Formula & Space group & Case & Functional & Remark & Result \\
\hline
trigonal HfNbInC & P-3m1 & - & r2SCAN+SOC & - & density of electronic states g(E) within roughly 0.4 eV on either side of the Fermi level 0.324 states/eV per atom \\
tetragonal YScAg$_4$ & P4/mmm & Hf at the Y position (Hf$_{Y}$), 1 out of 4 & r2SCAN+SOC & - & density of electronic states g(E) within roughly 0.4 eV on either side of the Fermi level 0.379 states/eV per atom \\
tistarite (Ti$_2$O$_3$) & - & Cr at the Ti position (Cr$_{Ti}$), 12.5% Cr substitution & HSE06 hybrid DFT & doubtful: the cells may be in different spin or electronic states, so their differences needn't come from the stated change & density of electronic states g(E) within roughly 0.4 eV on either side of the Fermi level 0.001 states/eV per atom \\
trigonal Fe$_6$Ga$_2$B & P31m & Cd at the Ga position (Cd$_{Ga}$), 1 out of 6 & r2SCAN+rVV10 & - & density of electronic states g(E) within roughly 0.4 eV on either side of the Fermi level 0.471 states/eV per atom; spin polarization ratio near the Fermi energy -54.86 %; total spin magnetic moment of the cell 45.78 Bohr magnetons; maximum local spin moment 2.800 Bohr magnetons \\
PdZrWSe$_6$ & - & Cl at the Se position (Cl$_{Se}$) (site 4 of 6) in a sheet, 1 out of 18 & DFT (PBEsol) & - & density of electronic states g(E) within roughly 0.4 eV on either side of the Fermi level 0.254 states/eV per atom \\
monoclinic Hf$_6$FeNi & C2/m & neutral missing Fe atom (V$_{Fe}$), supercell of 32 atoms & r2SCAN+rVV10 & - & density of electronic states g(E) within roughly 0.4 eV on either side of the Fermi level 1.023 states/eV per atom \\
monoclinic Ag$_3$Al & C2/m & Ga at the Al position (Ga$_{Al}$), 1 out of 8 & HSE06 hybrid DFT & - & density of electronic states g(E) within roughly 0.4 eV on either side of the Fermi level 0.242 states/eV per atom \\
monoclinic HfSi$_2$ & C2/c & Pb at the Si position (Pb$_{Si}$) (next to 6 Hf and 2 Si), 1 out of 20 & AM05 & - & density of electronic states g(E) within roughly 0.4 eV on either side of the Fermi level 0.288 states/eV per atom \\